| compound | case | method | shortest bond from adsorbate Zn to surface P [Å] | largest change in Zn-C bond length on adsorption [Å] |
|---|---|---|---|---|
| ZnEt2 adsorbed on InP(100)-(2×2), ending in P dimers with one H each | adsorbed without dissociation, 0.72/nm² | r2SCAN+rVV10 | 2.94 | 0.017 |